Formula; Symmetry; Method; Result
Zr5Pt; P4/mmm, #123; r²SCAN; "reflectance at a wavelength of 450 nm 55 %; reflectance at a wavelength of 550 nm 59 %; reflectance at a wavelength of 633 nm 61 %; reflectance at a wavelength of 650 nm 61 %"
TaAl5; P6_322, #182; r²SCAN; "N(EF) including spin-orbit coupling 0.53 per eV per atom; binding energy per atom relative to free atoms (SOC included) 4.43 eV per atom"